Simulation summary

formula  space group  functional  calculated least direct gap [eV]  calculated band gap with spin-orbit coupling [eV]
triclinic C7H5NO4  P-1  HSE  4.03  3.81